First-principles data

AlSiP (P3m1) by HSE => calculated smallest direct gap 2.703 eV
BaAuZn2Si (I4mm) by PET-OMat-S (machine-learned potential) => energy of formation -0.40 eV per atom
CsNaSe (P-6m2) by HSE => calculated smallest direct gap 2.556 eV, hole mass (harmonic mean over directions) 0.811 m_e, shear modulus (Hill average) 8.93 GPa, Young's modulus (Hill average) 22.80 GPa, elastic constant C11 38.29 GPa, elastic constant C12 18.70 GPa
Na2PtO2 (P-3m1) by PBEsol+U => lowest optical phonon at the zone centre (negative if imaginary) 122.2 cm⁻¹
Zn4SeS2Te (Cm), +2.4% axial strain in the [100] direction by Stillinger-Weber (force field) => volume 23.1 Å³ per atom
InBiO4 (P2/c) by r²SCAN => lattice constant a 4.947 Å, lattice constant b 5.875 Å, lattice constant c 5.394 Å, density 8.218 g/cm³, mean distance to the nearest neighbour 2.092 Å, β of the conventional cell 91.66 °
TaNiSi (P-6m2) by LDA => calculated band gap 0.00 eV
K2PbBiSb (Ima2) by HISS => calculated band gap 0.54 eV
Y2SeH4 (R-3m) by HSE => volume 12.4 Å³ per atom
MgSbO3 (R-3) by HISS+SOC => calculated smallest direct gap 3.819 eV
BaCuGe2 (R-3m) by AM05 => volume 22.4 Å³ per atom
RbTlHfF6 (P312) by PET-MAD-S 1.6 (machine-learned potential) => elastic constant C44 7.58 GPa, Poisson's ratio (Hill average) 0.334, longitudinal speed of sound in a polycrystal 2.361 km/s, transverse speed of sound in a polycrystal 1.179 km/s, elastic Debye temperature 142.7 K
Y2GeS (R-3m) by r²SCAN => volume 23.6 Å³ per atom
Zr3GeO8 (I-42m), +2% biaxial strain in the (110) plane by r²SCAN+D3(BJ)-ATM => mean electronic relative permittivity 4.783, long-wavelength refractive index (mean over directions) 2.187
PbMg4SeTe4 (I4/mmm), at a pressure of 4 GPa by GGA-PBEsol => volume 24.6 Å³ per atom
Co2PdNi3As3 (Amm2) by HSE12s => density of states within about 0.4 eV of the Fermi level 0.245 states/eV per atom